DFT results

Q: What does r²SCAN give for EuHfSi₂O₇ [C2]?
A: The second-order elastic constant C46 is 25.8 GPa.

Task: estimate the r²SCAN result for MgZrTi₂ [P4mm].
Answer: CIELAB lightness 83, CIELAB a* 1, CIE 1976 b* coordinate 2 and C* 2

Task: estimate the r²SCAN result for YZnSn₂ [P4/mmm].
Answer: tin electric field gradient (V_zz) 19.1 ×10²¹ V/m² and quadrupole asymmetry parameter for tin 0.45

Task: estimate the r²SCAN result for ScMg₅ [C2/m].
Answer: interband ε_2 at 0.5 eV 88, interband ε_2 at 0.75 eV 70, interband ε_2 at 1 eV 57, interband ε_2 at 1.25 eV 46, interband ε_2 at 1.5 eV 31 and interband ε_2 at 2 eV 21

Q: What does r2SCAN+U+rVV10 give for C₈H₁₄CoO₁₂ [P1̄]?
A: The hole effective density of states (Nv) at 300 K is 5.2e+20 cm^-3, the energy separation to the next valence band of the same spin is 0.21 eV and the ΔE to VB top of opposite spin is 0.37 eV.

Q: What does r2SCAN+rVV10 give for SrTe₃ [P4/mmm]?
A: The electronic density of states at the Fermi level N(E_F) is 0.30 per eV per atom.

Q: What does r²SCAN give for K2Na2AcO4 [C2/m]?
A: The heat of formation is -1.88 eV atom⁻¹.

Q: What does r²SCAN give for IrP₃O₉ [Cc]?
A: The mean Bader atomic volume of iridium is 13.6 Å^3, the mean Bader atomic volume of phosphorus is 2.9 Å^3 and the mean Bader atomic volume of oxygen is 15.2 Å^3.

Q: What does r²SCAN give for ScGaTeO6 [P-31c]?
A: The average partial charge on scandium by Bader partitioning is 2.21 e, the average partial charge on gallium by Bader partitioning is 2.02 e, the average partial charge on tellurium by Bader partitioning is 3.46 e and the average partial charge on oxygen by Bader partitioning is -1.28 e.

Q: What does r²SCAN give for Sr2Pt7Ga12 [P-6]?
A: The mean Bader atomic volume of strontium is 17.6 Å^3, the mean Bader atomic volume of platinum is 23.6 Å^3 and the mean Bader atomic volume of gallium is 13.9 Å^3.

Task: estimate the r2SCAN+U shifted to the HSE06 gap result for FeTa3(PO4)6 [R3].
Answer: refractive index at 589 nm (E ⊥ c) 1.76 and refractive index at 589 nm for light polarized along c 1.75

Q: What does r²SCAN give for Ta₅Mn₄Ni [P4/mmm]?
A: The second-order elastic constant C11 is 435 GPa, the second-order elastic constant C12 is 138 GPa, the second-order elastic constant C13 is 166 GPa, the second-order elastic constant C33 is 404 GPa, the second-order elastic constant C44 is 91.7 GPa and the second-order elastic constant C66 is 92.1 GPa.